{"formula": "OsAs₂P₂", "sg": "P2₁/c", "case": "wavelength: 650, thickness: 1000, diameter: 20, bias: 1, gap: HSE06, bands: hse06", "xc": "HSE06, with r²SCAN's spin-orbit correction", "calculated band gap in the photodiode [eV]": 0.77}
{"formula": "Th5SnO12", "sg": "Pca21", "case": "wavelength: 248, thickness: 2000, diameter: 80, bias: 5, gap: HSE06, bands: semilocal, shift: 0.34", "xc": "HSE06, with r²SCAN's spin-orbit correction and a shift set by hand", "remark": "with an input set by hand", "calculated band gap in the photodiode [eV]": 4.38}
{"formula": "CaP₄", "sg": "P2₁/c", "case": "wavelength: 630, thickness: 600, diameter: 10, bias: 0.5, gap: HSE06, bands: semilocal", "xc": "HSE06, without spin-orbit coupling", "calculated band gap in the photodiode [eV]": 1.09}
{"formula": "MgAlSbTe", "sg": "Pmn2₁", "case": "wavelength: 355, thickness: 2000, diameter: 80, bias: 5, gap: HSE06, bands: semilocal", "xc": "HSE06, with r²SCAN's spin-orbit correction", "calculated band gap in the photodiode [eV]": 2.18}